Cu3Zn in R-3m, (11-20) surface, 7.6 Å film by WC → density of states within about 0.2 eV of the Fermi level 0.294 states/eV per atom